Relaxed structures from a DFT study of an adlayer of NH2 on Al/Cu-terminated η2-CuAl(001) (axes b < c < a)

They can include metastable forms and reference structures, such as a clean host or a free molecule. Learned potentials proposed many of the starting structures, and made any amorphous part.

A slab (Al60Cu55H2N), relaxed in rev-vdW-DF2 with the first 80 atoms held:
118
Lattice="11.861 0 0 -5.7262 10.3872 0 0 0 27.5" pbc="T T F"
Al 3.222 1.439 6
Cu 5.719 1.651 6.026
Al -0.295 3.516 6
Cu 2.202 3.728 6.026
Al 8.048 5.594 6
Cu -1.315 5.806 6.026
Al 4.531 7.671 6
Cu 7.028 7.883 6.026
Al 1.013 9.749 6
Cu 3.511 9.961 6.026
Al 8.217 1.863 6.053
Al 4.699 3.94 6.053
Al 1.182 6.018 6.053
Al -2.335 8.095 6.053
Al 6.008 10.173 6.053
Cu 1.074 1.818 7.314
Cu 9.417 3.895 7.314
Cu 5.9 5.973 7.314
Cu 2.382 8.05 7.314
Cu -1.135 10.128 7.314
Cu 10.333 1.429 7.399
Cu 6.815 3.507 7.399
Cu 3.298 5.584 7.399
Cu -0.219 7.662 7.399
Cu -3.737 9.739 7.399
Al 5.745 1.694 8.638
Al 2.228 3.772 8.638
Al -1.29 5.849 8.638
Al 7.054 7.926 8.638
Al 3.536 10.004 8.638
Al 2.954 0.985 8.86
Al -0.563 3.063 8.86
Al 7.78 5.14 8.86
Al 4.263 7.217 8.86
Al 0.745 9.295 8.86
Al 0.163 0.276 9.083
Al 8.507 2.353 9.083
Al 4.989 4.431 9.083
Al 1.472 6.508 9.083
Al -2.046 8.586 9.083
Cu 7.436 0.541 10.321
Cu 3.919 2.618 10.321
Cu 0.401 4.696 10.321
Cu -3.116 6.773 10.321
Cu 5.227 8.851 10.321
Cu 4.834 0.152 10.406
Cu 1.317 2.229 10.406
Cu -2.201 4.307 10.406
Cu 6.143 6.384 10.406
Cu 2.625 8.462 10.406
Al 9.552 0.107 11.668
Cu 0.189 0.319 11.694
Al 2.686 0.531 11.72
Al 6.035 2.185 11.668
Cu 8.532 2.397 11.694
Al -0.832 2.608 11.72
Al 2.517 4.262 11.668
Cu 5.015 4.474 11.694
Al 7.512 4.686 11.72
Al -1 6.34 11.668
Cu 1.497 6.551 11.694
Al 3.995 6.763 11.72
Al -4.518 8.417 11.668
Cu -2.02 8.629 11.694
Al 0.477 8.841 11.72
Cu 7.404 0.486 12.982
Cu 3.886 2.564 12.982
Cu 0.369 4.641 12.982
Cu -3.148 6.718 12.982
Cu 5.195 8.796 12.982
Cu 4.802 0.097 13.067
Cu 1.284 2.175 13.067
Cu -2.233 4.252 13.067
Cu 6.111 6.33 13.067
Cu 2.593 8.407 13.067
Al 0.214 0.362 14.305
Al 8.557 2.44 14.305
Al 5.04 4.517 14.305
Al 1.523 6.595 14.305
Al -1.995 8.672 14.305
Al 5.789 1.76 14.533
Al 2.271 3.833 14.536
Al -1.244 5.922 14.538
Al 7.134 7.983 14.513
Al 3.51 10.041 14.574
Al -0.521 3.137 14.728
Al 4.298 7.215 14.715
Al 2.973 1.027 14.778
Al 7.813 5.179 14.754
Al 0.749 9.368 14.778
Cu 10.269 1.323 15.919
Cu 5.448 9.205 15.941
Cu 6.72 3.363 16.077
Cu 3.209 5.444 16.075
Cu -0.272 7.528 16.096
Cu -3.883 9.613 16.134
Cu 4.143 3.032 16.203
Cu 0.67 5.127 16.187
Cu -2.844 7.218 16.19
Cu 7.748 0.981 16.261
Al 8.937 3.064 17.095
Al 5.401 5.153 17.111
Al 1.95 7.276 17.133
Al -1.61 9.305 17.11
Cu -0.488 3.18 17.227
Cu 7.869 5.3 17.25
Cu 4.364 7.397 17.224
Cu 2.956 1.093 17.309
Al 5.498 1.292 17.299
Al 1.924 3.284 17.279
Al -1.51 5.447 17.302
Al 6.811 7.559 17.274
Cu 0.928 9.474 17.302
Al 0.289 0.755 17.473
Al 3.587 9.792 17.543
N 10.745 0.107 18.813
H 10.449 0.898 19.402
H 5.319 9.744 19.451

A slab (Al60Cu55H2N), relaxed in rev-vdW-DF2 with the first 80 atoms held:
118
Lattice="11.861 0 0 -5.7262 10.3872 0 0 0 27.5" pbc="T T F"
Al 3.222 1.439 6
Cu 5.719 1.651 6.026
Al -0.295 3.516 6
Cu 2.202 3.728 6.026
Al 8.048 5.594 6
Cu -1.315 5.806 6.026
Al 4.531 7.671 6
Cu 7.028 7.883 6.026
Al 1.013 9.749 6
Cu 3.511 9.961 6.026
Al 8.217 1.863 6.053
Al 4.699 3.94 6.053
Al 1.182 6.018 6.053
Al -2.335 8.095 6.053
Al 6.008 10.173 6.053
Cu 1.074 1.818 7.314
Cu 9.417 3.895 7.314
Cu 5.9 5.973 7.314
Cu 2.382 8.05 7.314
Cu -1.135 10.128 7.314
Cu 10.333 1.429 7.399
Cu 6.815 3.507 7.399
Cu 3.298 5.584 7.399
Cu -0.219 7.662 7.399
Cu -3.737 9.739 7.399
Al 5.745 1.694 8.638
Al 2.228 3.772 8.638
Al -1.29 5.849 8.638
Al 7.054 7.926 8.638
Al 3.536 10.004 8.638
Al 2.954 0.985 8.86
Al -0.563 3.063 8.86
Al 7.78 5.14 8.86
Al 4.263 7.217 8.86
Al 0.745 9.295 8.86
Al 0.163 0.276 9.083
Al 8.507 2.353 9.083
Al 4.989 4.431 9.083
Al 1.472 6.508 9.083
Al -2.046 8.586 9.083
Cu 7.436 0.541 10.321
Cu 3.919 2.618 10.321
Cu 0.401 4.696 10.321
Cu -3.116 6.773 10.321
Cu 5.227 8.851 10.321
Cu 4.834 0.152 10.406
Cu 1.317 2.229 10.406
Cu -2.201 4.307 10.406
Cu 6.143 6.384 10.406
Cu 2.625 8.462 10.406
Al 9.552 0.107 11.668
Cu 0.189 0.319 11.694
Al 2.686 0.531 11.72
Al 6.035 2.185 11.668
Cu 8.532 2.397 11.694
Al -0.832 2.608 11.72
Al 2.517 4.262 11.668
Cu 5.015 4.474 11.694
Al 7.512 4.686 11.72
Al -1 6.34 11.668
Cu 1.497 6.551 11.694
Al 3.995 6.763 11.72
Al -4.518 8.417 11.668
Cu -2.02 8.629 11.694
Al 0.477 8.841 11.72
Cu 7.404 0.486 12.982
Cu 3.886 2.564 12.982
Cu 0.369 4.641 12.982
Cu -3.148 6.718 12.982
Cu 5.195 8.796 12.982
Cu 4.802 0.097 13.067
Cu 1.284 2.175 13.067
Cu -2.233 4.252 13.067
Cu 6.111 6.33 13.067
Cu 2.593 8.407 13.067
Al 0.214 0.362 14.305
Al 8.557 2.44 14.305
Al 5.04 4.517 14.305
Al 1.523 6.595 14.305
Al -1.995 8.672 14.305
Al 5.792 1.782 14.499
Al 2.261 3.846 14.515
Al -1.247 5.911 14.52
Al 7.101 7.994 14.535
Al 3.577 10.068 14.534
Al 2.988 1.031 14.748
Al -0.529 3.109 14.757
Al 7.814 5.198 14.765
Al 4.286 7.273 14.752
Al 0.769 9.394 14.86
Cu -0.304 7.535 16.011
Cu 10.259 1.287 16.075
Cu 4.168 3.062 16.126
Cu 6.744 3.364 16.067
Cu 3.225 5.441 16.058
Cu -3.793 9.585 16.088
Cu 7.695 0.961 16.211
Cu 0.666 5.127 16.176
Cu -2.837 7.215 16.196
Cu 5.492 9.284 16.169
Al 0.609 0.979 17.117
Al 8.94 3.07 17.128
Al 5.421 5.144 17.113
Al 1.898 7.225 17.07
Cu 3.077 1.115 17.245
Al 5.49 1.3 17.214
Cu -0.457 3.21 17.265
Al 2.017 3.367 17.292
Cu 7.881 5.296 17.268
Al -1.497 5.472 17.308
Cu 4.362 7.37 17.256
Al 6.838 7.547 17.312
Al 3.327 9.623 17.339
Al -1.684 9.196 17.396
Cu 0.853 9.427 17.463
N -0.634 8.948 18.948
H -0.493 8.011 19.337
H -0.691 9.622 19.718

A slab (Al60Cu55H10N5), relaxed in rev-vdW-DF2 with the first 80 atoms held:
130
Lattice="11.861 0 0 -5.7262 10.3872 0 0 0 27.5" pbc="T T F"
Al 3.222 1.439 6
Cu 5.719 1.651 6.026
Al -0.295 3.516 6
Cu 2.202 3.728 6.026
Al 8.048 5.594 6
Cu -1.315 5.806 6.026
Al 4.531 7.671 6
Cu 7.028 7.883 6.026
Al 1.013 9.749 6
Cu 3.511 9.961 6.026
Al 8.217 1.863 6.053
Al 4.699 3.94 6.053
Al 1.182 6.018 6.053
Al -2.335 8.095 6.053
Al 6.008 10.173 6.053
Cu 1.074 1.818 7.314
Cu 9.417 3.895 7.314
Cu 5.9 5.973 7.314
Cu 2.382 8.05 7.314
Cu -1.135 10.128 7.314
Cu 10.333 1.429 7.399
Cu 6.815 3.507 7.399
Cu 3.298 5.584 7.399
Cu -0.219 7.662 7.399
Cu -3.737 9.739 7.399
Al 5.745 1.694 8.638
Al 2.228 3.772 8.638
Al -1.29 5.849 8.638
Al 7.054 7.926 8.638
Al 3.536 10.004 8.638
Al 2.954 0.985 8.86
Al -0.563 3.063 8.86
Al 7.78 5.14 8.86
Al 4.263 7.217 8.86
Al 0.745 9.295 8.86
Al 0.163 0.276 9.083
Al 8.507 2.353 9.083
Al 4.989 4.431 9.083
Al 1.472 6.508 9.083
Al -2.046 8.586 9.083
Cu 7.436 0.541 10.321
Cu 3.919 2.618 10.321
Cu 0.401 4.696 10.321
Cu -3.116 6.773 10.321
Cu 5.227 8.851 10.321
Cu 4.834 0.152 10.406
Cu 1.317 2.229 10.406
Cu -2.201 4.307 10.406
Cu 6.143 6.384 10.406
Cu 2.625 8.462 10.406
Al 9.552 0.107 11.668
Cu 0.189 0.319 11.694
Al 2.686 0.531 11.72
Al 6.035 2.185 11.668
Cu 8.532 2.397 11.694
Al -0.832 2.608 11.72
Al 2.517 4.262 11.668
Cu 5.015 4.474 11.694
Al 7.512 4.686 11.72
Al -1 6.34 11.668
Cu 1.497 6.551 11.694
Al 3.995 6.763 11.72
Al -4.518 8.417 11.668
Cu -2.02 8.629 11.694
Al 0.477 8.841 11.72
Cu 7.404 0.486 12.982
Cu 3.886 2.564 12.982
Cu 0.369 4.641 12.982
Cu -3.148 6.718 12.982
Cu 5.195 8.796 12.982
Cu 4.802 0.097 13.067
Cu 1.284 2.175 13.067
Cu -2.233 4.252 13.067
Cu 6.111 6.33 13.067
Cu 2.593 8.407 13.067
Al 0.214 0.362 14.305
Al 8.557 2.44 14.305
Al 5.04 4.517 14.305
Al 1.523 6.595 14.305
Al -1.995 8.672 14.305
Al 7.16 7.987 14.537
Al 5.78 1.711 14.592
Al 2.257 3.693 14.634
Al -1.32 5.921 14.588
Al 3.564 10.007 14.556
Al 3.027 0.949 14.748
Al -0.549 3.082 14.694
Al 7.782 5.207 14.74
Al 4.307 7.22 14.687
Al 0.757 9.336 14.689
Cu 0.595 5.006 15.938
Cu 3.18 5.488 15.933
Cu 7.733 0.863 16.022
Cu 10.238 1.345 15.989
Cu 6.705 3.432 16.034
Cu -0.295 7.591 15.989
Cu 5.432 9.147 15.974
Cu 4.191 2.92 16.116
Cu -3.861 9.625 16.176
Cu -2.826 7.236 16.344
Al -1.499 9.537 16.933
Cu 2.218 1.603 16.994
Cu 1.456 9.074 17.073
Cu -0.147 3.032 17.214
Al 6.623 7.383 17.214
Cu 3.942 7.474 17.18
Cu 7.898 5.252 17.257
Al 8.857 2.913 17.418
Al 5.151 4.992 17.414
Al -1.363 5.404 17.488
Al 0.145 0.541 17.553
Al 6.16 1.637 17.635
Al 1.431 6.698 17.556
Al 3.657 9.929 17.561
Al 2.398 3.892 17.656
N 4.875 0.355 18.405
H 4.045 0.825 18.803
N 7.553 2.248 18.927
N 3.901 4.449 18.934
N -0.055 6.16 18.859
N 10.708 0.03 18.992
H -0.417 10.176 19.15
H -0.411 6.969 19.388
H 7.316 3.066 19.505
H 3.695 5.268 19.523
H 0.183 5.431 19.544
H 10.508 0.827 19.609
H 7.897 1.517 19.566
H 4.211 3.699 19.566
H 5.219 9.61 19.583

A slab (Al60Cu55H10N5), relaxed in rev-vdW-DF2 with the first 80 atoms held:
130
Lattice="11.861 0 0 -5.7262 10.3872 0 0 0 27.5" pbc="T T F"
Al 3.222 1.439 6
Cu 5.719 1.651 6.026
Al -0.295 3.516 6
Cu 2.202 3.728 6.026
Al 8.048 5.594 6
Cu -1.315 5.806 6.026
Al 4.531 7.671 6
Cu 7.028 7.883 6.026
Al 1.013 9.749 6
Cu 3.511 9.961 6.026
Al 8.217 1.863 6.053
Al 4.699 3.94 6.053
Al 1.182 6.018 6.053
Al -2.335 8.095 6.053
Al 6.008 10.173 6.053
Cu 1.074 1.818 7.314
Cu 9.417 3.895 7.314
Cu 5.9 5.973 7.314
Cu 2.382 8.05 7.314
Cu -1.135 10.128 7.314
Cu 10.333 1.429 7.399
Cu 6.815 3.507 7.399
Cu 3.298 5.584 7.399
Cu -0.219 7.662 7.399
Cu -3.737 9.739 7.399
Al 5.745 1.694 8.638
Al 2.228 3.772 8.638
Al -1.29 5.849 8.638
Al 7.054 7.926 8.638
Al 3.536 10.004 8.638
Al 2.954 0.985 8.86
Al -0.563 3.063 8.86
Al 7.78 5.14 8.86
Al 4.263 7.217 8.86
Al 0.745 9.295 8.86
Al 0.163 0.276 9.083
Al 8.507 2.353 9.083
Al 4.989 4.431 9.083
Al 1.472 6.508 9.083
Al -2.046 8.586 9.083
Cu 7.436 0.541 10.321
Cu 3.919 2.618 10.321
Cu 0.401 4.696 10.321
Cu -3.116 6.773 10.321
Cu 5.227 8.851 10.321
Cu 4.834 0.152 10.406
Cu 1.317 2.229 10.406
Cu -2.201 4.307 10.406
Cu 6.143 6.384 10.406
Cu 2.625 8.462 10.406
Al 9.552 0.107 11.668
Cu 0.189 0.319 11.694
Al 2.686 0.531 11.72
Al 6.035 2.185 11.668
Cu 8.532 2.397 11.694
Al -0.832 2.608 11.72
Al 2.517 4.262 11.668
Cu 5.015 4.474 11.694
Al 7.512 4.686 11.72
Al -1 6.34 11.668
Cu 1.497 6.551 11.694
Al 3.995 6.763 11.72
Al -4.518 8.417 11.668
Cu -2.02 8.629 11.694
Al 0.477 8.841 11.72
Cu 7.404 0.486 12.982
Cu 3.886 2.564 12.982
Cu 0.369 4.641 12.982
Cu -3.148 6.718 12.982
Cu 5.195 8.796 12.982
Cu 4.802 0.097 13.067
Cu 1.284 2.175 13.067
Cu -2.233 4.252 13.067
Cu 6.111 6.33 13.067
Cu 2.593 8.407 13.067
Al 0.214 0.362 14.305
Al 8.557 2.44 14.305
Al 5.04 4.517 14.305
Al 1.523 6.595 14.305
Al -1.995 8.672 14.305
Al 5.715 1.723 14.646
Al 2.322 3.775 14.55
Al -1.326 5.931 14.581
Al 7.157 7.928 14.604
Al 3.538 9.972 14.613
Al 2.969 0.985 14.709
Al -0.534 3.071 14.659
Al 7.819 5.174 14.684
Al 4.263 7.2 14.708
Al 0.742 9.379 14.723
Cu 10.215 1.358 15.933
Cu 0.553 5.018 15.896
Cu 6.749 3.443 15.968
Cu -0.248 7.588 15.985
Cu 5.486 9.16 15.985
Cu 7.705 0.898 16.057
Cu 3.15 5.423 16.111
Cu -3.852 9.613 16.149
Cu -2.77 7.31 16.343
Cu 4.249 3.068 16.415
Al 5.431 5.365 17.028
Cu 1.738 8.983 16.975
Al -1.459 9.496 16.993
Cu 2.772 1.25 17.135
Cu -0.642 3.239 17.167
Cu 7.949 5.337 17.163
Cu 3.948 7.54 17.176
Al 1.859 3.451 17.3
Al 0.305 0.859 17.421
Al 8.732 2.922 17.437
Al -1.351 5.602 17.535
Al 1.483 6.655 17.557
Al 6.849 7.667 17.598
Al 3.841 10.021 17.636
Al 5.994 1.681 17.652
N 5.18 0.079 18.496
N 10.986 0.192 18.896
N 7.413 2.332 18.91
N 0.049 6.194 18.898
H 0.181 9.876 18.936
H 4.5 0.344 19.224
N 6.894 8.178 19.392
H 5.702 9.752 19.365
H 7.145 3.158 19.463
H 0.266 5.425 19.545
H -0.219 7.005 19.473
H 10.786 0.918 19.593
H 7.743 1.621 19.577
H -4.072 8.543 19.729
H 6.593 7.455 20.05

A slab (Al60Cu55H10N5), relaxed in rev-vdW-DF2 with the first 80 atoms held:
130
Lattice="11.861 0 0 -5.7262 10.3872 0 0 0 27.5" pbc="T T F"
Al 3.222 1.439 6
Cu 5.719 1.651 6.026
Al -0.295 3.516 6
Cu 2.202 3.728 6.026
Al 8.048 5.594 6
Cu -1.315 5.806 6.026
Al 4.531 7.671 6
Cu 7.028 7.883 6.026
Al 1.013 9.749 6
Cu 3.511 9.961 6.026
Al 8.217 1.863 6.053
Al 4.699 3.94 6.053
Al 1.182 6.018 6.053
Al -2.335 8.095 6.053
Al 6.008 10.173 6.053
Cu 1.074 1.818 7.314
Cu 9.417 3.895 7.314
Cu 5.9 5.973 7.314
Cu 2.382 8.05 7.314
Cu -1.135 10.128 7.314
Cu 10.333 1.429 7.399
Cu 6.815 3.507 7.399
Cu 3.298 5.584 7.399
Cu -0.219 7.662 7.399
Cu -3.737 9.739 7.399
Al 5.745 1.694 8.638
Al 2.228 3.772 8.638
Al -1.29 5.849 8.638
Al 7.054 7.926 8.638
Al 3.536 10.004 8.638
Al 2.954 0.985 8.86
Al -0.563 3.063 8.86
Al 7.78 5.14 8.86
Al 4.263 7.217 8.86
Al 0.745 9.295 8.86
Al 0.163 0.276 9.083
Al 8.507 2.353 9.083
Al 4.989 4.431 9.083
Al 1.472 6.508 9.083
Al -2.046 8.586 9.083
Cu 7.436 0.541 10.321
Cu 3.919 2.618 10.321
Cu 0.401 4.696 10.321
Cu -3.116 6.773 10.321
Cu 5.227 8.851 10.321
Cu 4.834 0.152 10.406
Cu 1.317 2.229 10.406
Cu -2.201 4.307 10.406
Cu 6.143 6.384 10.406
Cu 2.625 8.462 10.406
Al 9.552 0.107 11.668
Cu 0.189 0.319 11.694
Al 2.686 0.531 11.72
Al 6.035 2.185 11.668
Cu 8.532 2.397 11.694
Al -0.832 2.608 11.72
Al 2.517 4.262 11.668
Cu 5.015 4.474 11.694
Al 7.512 4.686 11.72
Al -1 6.34 11.668
Cu 1.497 6.551 11.694
Al 3.995 6.763 11.72
Al -4.518 8.417 11.668
Cu -2.02 8.629 11.694
Al 0.477 8.841 11.72
Cu 7.404 0.486 12.982
Cu 3.886 2.564 12.982
Cu 0.369 4.641 12.982
Cu -3.148 6.718 12.982
Cu 5.195 8.796 12.982
Cu 4.802 0.097 13.067
Cu 1.284 2.175 13.067
Cu -2.233 4.252 13.067
Cu 6.111 6.33 13.067
Cu 2.593 8.407 13.067
Al 0.214 0.362 14.305
Al 8.557 2.44 14.305
Al 5.04 4.517 14.305
Al 1.523 6.595 14.305
Al -1.995 8.672 14.305
Al 5.804 1.704 14.548
Al 2.27 3.81 14.531
Al -1.261 5.863 14.55
Al 3.645 10.099 14.527
Al 2.984 1.009 14.671
Al -0.574 3.046 14.704
Al 7.849 5.135 14.722
Al 7.028 7.886 14.667
Al 0.778 9.286 14.697
Al 4.262 7.29 14.751
Cu -3.754 9.62 15.922
Cu 7.675 0.821 16.003
Cu 4.165 2.918 15.954
Cu 6.678 3.434 15.986
Cu 0.657 5.026 16.001
Cu 3.155 5.518 16.02
Cu -0.387 7.555 15.993
Cu -2.875 7.041 16.104
Cu 10.181 1.358 16.221
Cu 5.507 9.314 16.275
Cu 7.006 5.716 17.001
Al 0.693 0.929 17.138
Cu 3.22 1.063 17.185
Cu -0.224 3.123 17.168
Cu 4.755 7.152 17.222
Al 3.202 9.268 17.166
Cu 0.709 9.401 17.222
Al 1.578 6.971 17.432
Al 5.762 1.442 17.507
Al 8.555 2.904 17.492
Al 2.239 3.458 17.473
Al 4.895 4.665 17.545
Al -1.839 9.059 17.473
Al -1.137 5.619 17.551
Al 7.216 8.03 17.659
N -2.454 4.45 18.517
N 7.201 2.154 18.82
H 8.622 5.046 18.846
N 3.54 4.076 18.917
N 0.257 6.301 18.868
N -3.188 8.552 18.949
H 7.545 1.365 19.386
H -2.006 4.052 19.358
H 6.88 2.877 19.48
H 3.78 3.282 19.525
H 3.261 4.859 19.523
H 0.592 5.544 19.48
H -0.006 7.091 19.474
H -3.384 9.388 19.517
H -2.937 7.8 19.605

A slab (Al60Cu55H10N5), relaxed in rev-vdW-DF2 with the first 80 atoms held:
130
Lattice="11.861 0 0 -5.7262 10.3872 0 0 0 27.5" pbc="T T F"
Al 3.222 1.439 6
Cu 5.719 1.651 6.026
Al -0.295 3.516 6
Cu 2.202 3.728 6.026
Al 8.048 5.594 6
Cu -1.315 5.806 6.026
Al 4.531 7.671 6
Cu 7.028 7.883 6.026
Al 1.013 9.749 6
Cu 3.511 9.961 6.026
Al 8.217 1.863 6.053
Al 4.699 3.94 6.053
Al 1.182 6.018 6.053
Al -2.335 8.095 6.053
Al 6.008 10.173 6.053
Cu 1.074 1.818 7.314
Cu 9.417 3.895 7.314
Cu 5.9 5.973 7.314
Cu 2.382 8.05 7.314
Cu -1.135 10.128 7.314
Cu 10.333 1.429 7.399
Cu 6.815 3.507 7.399
Cu 3.298 5.584 7.399
Cu -0.219 7.662 7.399
Cu -3.737 9.739 7.399
Al 5.745 1.694 8.638
Al 2.228 3.772 8.638
Al -1.29 5.849 8.638
Al 7.054 7.926 8.638
Al 3.536 10.004 8.638
Al 2.954 0.985 8.86
Al -0.563 3.063 8.86
Al 7.78 5.14 8.86
Al 4.263 7.217 8.86
Al 0.745 9.295 8.86
Al 0.163 0.276 9.083
Al 8.507 2.353 9.083
Al 4.989 4.431 9.083
Al 1.472 6.508 9.083
Al -2.046 8.586 9.083
Cu 7.436 0.541 10.321
Cu 3.919 2.618 10.321
Cu 0.401 4.696 10.321
Cu -3.116 6.773 10.321
Cu 5.227 8.851 10.321
Cu 4.834 0.152 10.406
Cu 1.317 2.229 10.406
Cu -2.201 4.307 10.406
Cu 6.143 6.384 10.406
Cu 2.625 8.462 10.406
Al 9.552 0.107 11.668
Cu 0.189 0.319 11.694
Al 2.686 0.531 11.72
Al 6.035 2.185 11.668
Cu 8.532 2.397 11.694
Al -0.832 2.608 11.72
Al 2.517 4.262 11.668
Cu 5.015 4.474 11.694
Al 7.512 4.686 11.72
Al -1 6.34 11.668
Cu 1.497 6.551 11.694
Al 3.995 6.763 11.72
Al -4.518 8.417 11.668
Cu -2.02 8.629 11.694
Al 0.477 8.841 11.72
Cu 7.404 0.486 12.982
Cu 3.886 2.564 12.982
Cu 0.369 4.641 12.982
Cu -3.148 6.718 12.982
Cu 5.195 8.796 12.982
Cu 4.802 0.097 13.067
Cu 1.284 2.175 13.067
Cu -2.233 4.252 13.067
Cu 6.111 6.33 13.067
Cu 2.593 8.407 13.067
Al 0.214 0.362 14.305
Al 8.557 2.44 14.305
Al 5.04 4.517 14.305
Al 1.523 6.595 14.305
Al -1.995 8.672 14.305
Al 5.836 1.755 14.509
Al 2.252 3.808 14.532
Al 3.581 10.134 14.514
Al -1.274 5.849 14.601
Al 2.979 0.978 14.666
Al -0.553 3.062 14.689
Al 7.843 5.096 14.714
Al 7.024 7.821 14.726
Al 0.784 9.337 14.738
Al 4.269 7.316 14.795
Cu 4.131 2.929 15.919
Cu 0.7 5.065 16.021
Cu 3.199 5.499 15.987
Cu -0.345 7.555 16.026
Cu -3.817 9.594 15.967
Cu -2.861 7.071 16.139
Cu 5.456 9.276 16.107
Cu 7.669 0.962 16.176
Cu 10.198 1.376 16.161
Cu 6.686 3.365 16.159
Al 9.017 3.502 16.992
Cu 7.104 5.694 16.983
Cu 3.002 1.114 17.148
Cu -0.216 3.163 17.144
Al 0.562 0.879 17.162
Al 5.446 1.241 17.25
Cu 0.769 9.402 17.238
Al 3.227 9.448 17.177
Cu 4.501 7.229 17.343
Al 1.76 7.032 17.419
Al -1.785 9.132 17.42
Al 2.237 3.504 17.469
Al 4.949 4.693 17.545
Al -0.895 5.766 17.69
Al 7.299 8.017 17.85
N -2.303 4.695 18.557
N 3.56 4.088 18.892
H 8.733 5.235 18.879
N 0.516 6.412 18.949
N 5.731 7.901 18.953
N -2.967 8.604 18.963
H -1.961 4.12 19.341
H 5.364 8.766 19.369
H 3.813 3.289 19.487
H 3.292 4.864 19.512
H 0.292 7.231 19.53
H 0.864 5.678 19.58
H -2.624 7.869 19.596
H -3.166 9.425 19.552
H 5.791 7.193 19.694

A slab (Al60Cu55H14N7), relaxed in rev-vdW-DF2 with the first 80 atoms held:
136
Lattice="11.861 0 0 -5.7262 10.3872 0 0 0 27.5" pbc="T T F"
Al 3.222 1.439 6
Cu 5.719 1.651 6.026
Al -0.295 3.516 6
Cu 2.202 3.728 6.026
Al 8.048 5.594 6
Cu -1.315 5.806 6.026
Al 4.531 7.671 6
Cu 7.028 7.883 6.026
Al 1.013 9.749 6
Cu 3.511 9.961 6.026
Al 8.217 1.863 6.053
Al 4.699 3.94 6.053
Al 1.182 6.018 6.053
Al -2.335 8.095 6.053
Al 6.008 10.173 6.053
Cu 1.074 1.818 7.314
Cu 9.417 3.895 7.314
Cu 5.9 5.973 7.314
Cu 2.382 8.05 7.314
Cu -1.135 10.128 7.314
Cu 10.333 1.429 7.399
Cu 6.815 3.507 7.399
Cu 3.298 5.584 7.399
Cu -0.219 7.662 7.399
Cu -3.737 9.739 7.399
Al 5.745 1.694 8.638
Al 2.228 3.772 8.638
Al -1.29 5.849 8.638
Al 7.054 7.926 8.638
Al 3.536 10.004 8.638
Al 2.954 0.985 8.86
Al -0.563 3.063 8.86
Al 7.78 5.14 8.86
Al 4.263 7.217 8.86
Al 0.745 9.295 8.86
Al 0.163 0.276 9.083
Al 8.507 2.353 9.083
Al 4.989 4.431 9.083
Al 1.472 6.508 9.083
Al -2.046 8.586 9.083
Cu 7.436 0.541 10.321
Cu 3.919 2.618 10.321
Cu 0.401 4.696 10.321
Cu -3.116 6.773 10.321
Cu 5.227 8.851 10.321
Cu 4.834 0.152 10.406
Cu 1.317 2.229 10.406
Cu -2.201 4.307 10.406
Cu 6.143 6.384 10.406
Cu 2.625 8.462 10.406
Al 9.552 0.107 11.668
Cu 0.189 0.319 11.694
Al 2.686 0.531 11.72
Al 6.035 2.185 11.668
Cu 8.532 2.397 11.694
Al -0.832 2.608 11.72
Al 2.517 4.262 11.668
Cu 5.015 4.474 11.694
Al 7.512 4.686 11.72
Al -1 6.34 11.668
Cu 1.497 6.551 11.694
Al 3.995 6.763 11.72
Al -4.518 8.417 11.668
Cu -2.02 8.629 11.694
Al 0.477 8.841 11.72
Cu 7.404 0.486 12.982
Cu 3.886 2.564 12.982
Cu 0.369 4.641 12.982
Cu -3.148 6.718 12.982
Cu 5.195 8.796 12.982
Cu 4.802 0.097 13.067
Cu 1.284 2.175 13.067
Cu -2.233 4.252 13.067
Cu 6.111 6.33 13.067
Cu 2.593 8.407 13.067
Al 0.214 0.362 14.305
Al 8.557 2.44 14.305
Al 5.04 4.517 14.305
Al 1.523 6.595 14.305
Al -1.995 8.672 14.305
Al 5.793 1.727 14.554
Al -1.313 5.935 14.574
Al 7.148 7.883 14.639
Al 3.56 10.017 14.596
Al 3.009 0.944 14.728
Al -0.592 3.113 14.69
Al 2.233 3.668 14.67
Al 7.838 5.142 14.664
Al 4.29 7.229 14.675
Al 0.746 9.36 14.708
Cu 0.575 5.04 15.934
Cu 3.177 5.488 15.926
Cu 10.231 1.409 16.037
Cu 6.71 3.437 15.97
Cu -0.275 7.599 15.996
Cu 5.445 9.151 15.988
Cu 7.703 0.881 16.069
Cu 4.223 2.938 16.131
Cu -3.877 9.598 16.155
Cu -2.821 7.206 16.4
Cu 0.344 2.88 16.984
Cu 1.629 9.015 17.006
Al -1.604 9.425 16.988
Cu 2.453 1.47 17.08
Cu 7.529 5.435 17.074
Cu 3.902 7.541 17.146
Al 5.11 5.133 17.421
Al 0.203 0.545 17.536
Al 5.882 1.619 17.538
Al 8.571 2.848 17.48
Al -1.268 5.594 17.519
Al 1.499 6.677 17.539
Al 6.656 7.649 17.631
Al 3.739 10.006 17.638
Al 2.511 3.866 17.682
N 4.947 0.11 18.427
N -2.078 4.048 18.507
N 7.212 2.263 18.902
H -1.294 3.479 18.875
N 0.073 6.217 18.906
N 10.825 0.056 19.013
N 3.936 4.481 18.974
H -0.103 9.931 18.966
H 4.219 0.452 19.073
H 9.284 4.435 19.324
H -0.23 7.038 19.446
N 6.788 8.107 19.449
H 6.9 3.068 19.463
H 5.484 9.604 19.505
H 7.513 1.532 19.562
H 4.294 3.735 19.584
H 3.697 5.279 19.579
H 0.322 5.485 19.585
H 10.652 0.803 19.694
H -4.187 8.532 19.736
H 6.616 7.322 20.083
